Simulation summary

Li2TiS2 in #164 by r2SCAN -> net spin moment 0.0 μB/atom
Li3BiS4 in P63/mmc by r2SCAN+rVV10 -> net spin moment 0.0 μB/atom
NaYSi in #63 by r2SCAN+rVV10 -> net spin moment 0.1 μB/atom
Cs3Cd2Cl7 in #139 by r2SCAN -> net spin moment 0.0 μB/atom
CuAlS2 (copper aluminum disulfide) in #26 by r2SCAN+rVV10 -> net spin moment 0.0 μB/atom
NaHf2ZrN4 in #160 by r2SCAN+rVV10 -> net spin moment 0.0 μB/atom
Ra2BaZrO5 in #99 by r2SCAN -> net spin moment 0.0 μB/atom
IrZnB in #129 by r2SCAN -> net spin moment 0.0 μB/atom
CaNd8S9F8 in #129 by r2SCAN (remark: 4f moments left out) -> net spin moment 0.0 μB/atom
ScNi4As2 in #136 by r2SCAN -> net spin moment 0.0 μB/atom
Nb4VSn2Si in #140 by PBE -> net spin moment 0.0 μB/atom
TlCuI2 in #140 by HSE06+D3 -> net spin moment 0.0 μB/atom
defect pyrochlore lead metastannate by r2SCAN -> net spin moment 0.0 μB/atom
Y2ScNi2 in #148 by r2SCAN -> net spin moment 0.0 μB/atom
Li3CuTe2 in Ibam by r2SCAN -> net spin moment 0.0 μB/atom
CaSc4Ga5 in #63 by PBE -> net spin moment 0.0 μB/atom
Ta2Pt3Se8 in #55 by r2SCAN -> net spin moment 0.0 μB/atom
ThCu2Sn2 in P4/nmm by r2SCAN -> net spin moment 0.0 μB/atom
BaSc4Au3Sn in #129 by r2SCAN -> net spin moment 0.0 μB/atom
PdPb2 in #140 by r2SCAN -> net spin moment 0.0 μB/atom
Ce3InN in Pm-3m by PBE -> net spin moment 0.5 μB/atom
TlBiF8 in #65 by optB86b-vdW -> net spin moment 0.0 μB/atom
ThIrSi in #129 by PBE -> net spin moment 0.0 μB/atom
ZrSn3O8 in #3 by r2SCAN -> net spin moment 0.0 μB/atom